Simulation summary

r2SCAN meta-GGA gives orthorhombic CaHfO3 [Pnma] a bulk modulus B0 of 170 GPa.
r²SCAN+rVV10 with HSE06 band edges predicts that a CaS (100)/RuAl2 (001) stack has a valence band discontinuity ΔEv (positive if higher in CaS) of -2.81 eV and a conduction band discontinuity ΔEc (positive if higher in CaS) of -0.00435 eV.
r²SCAN+rVV10 with HSE06 band edges predicts that Ni3B (011)/AlNbO4 (110) (remark: this method failed a lab check: a barrier's change between two metals on one substrate) has a φBn of 1.50 eV and a φBp of 3.61 eV.
r²SCAN+rVV10 with HSE06 band edges predicts that a SrSi6N8 (010)/monoclinic HfZrO4 (001) [ferroelectric hafnia (100)] stack has a valence band discontinuity ΔEv (positive if higher in SrSi6N8) of 2.52 eV and a conduction band discontinuity ΔEc (positive if higher in SrSi6N8) of 1.25 eV.